Crystal, Symmetry, System, Functional, Volume per atom [Å^3/atom]
Si5C3, R3m, +2% uniaxial strain along [0001], r2SCAN+D3(BJ)-ATM, 12.4
Mg2CuAlSe4, I-42m, -3% biaxial strain in the (100) plane, r2SCAN+D4+SOC, 23.1